First-principles data

When S on O's site next to a vacancy of Hf in monoclinic HfO2 (P21/c) (charge -1, spin 1/2, on the O site with 3 Hf at a mean 2.08 Å, about C1 symmetry) is calculated with PBEsol on HSE06 geometries (remark: this charge is never the stable one), the net spin magnetization summed over all Hf sites is 0.04 electrons, the net spin magnetization summed over all O sites is 0.40 electrons and the net spin magnetization summed over all S sites is 0.56 electrons.
We ran DD-PBE0 on HSE06 geometries on Si on Hf's site next to a vacancy of O in HfSiO4 (I41/amd) (charge -1, spin 1/2, about C1 symmetry) and found that its net spin magnetization summed over all Hf sites is 0.02 electrons, its net spin magnetization summed over all O sites is 0.32 electrons and its net spin magnetization summed over all Si sites is 0.66 electrons.